Calculated properties

Crystal  Symmetry  Case  Functional  Calculated bandgap [eV]
Pt2Co  #63  (001) slab, film 5.7 angstroms in thickness  PBEsol+DMFT  0.00
NiTiGeSi  #31  (100) slab, film 3.8 angstroms in thickness  PBEsol+DMFT  0.00
BaSr2V2O8  R3m  -  PBEsol  3.65
HfH2Se2  #12  -  mBEEF  1.05
GaKPo2  #140  -  HSE06  0.97
Co8WMoTa10  #139  -  BEEF-vdW  0.00
Y5AuTe4  I4/m  -  PBEsol  0.00
Gd2Si2O7  #14  (010) slab, film 5.5 angstroms in thickness  HSE06  5.11